Simulation summary

When cubic CdBa2PoO6 [Fm-3m] is calculated with r2SCAN, the cell volume per atom is 15.6 Å³/atom.

We ran r2SCAN+U on rhombohedral Fe3CrSb2P6O24 [R3] and found that its Nv at room temperature is 1.1e+21 cm^-3, its splitting between the top valence band and the next same-spin band is 0.00 eV and its E_VBM − E_VBM(opposite spin) is 0.48 eV.

When orthorhombic MnHoB4 [Pbam] is calculated with r2SCAN, the Bader volume averaged over Ho sites is 12.9 Å^3, the Bader volume averaged over Mn sites is 9.5 Å^3 and the Bader volume averaged over B sites is 8.7 Å^3.

We ran r2SCAN on orthorhombic InEu3O6 [Cmc21] and found that its ΔHf is -2.77 eV/atom.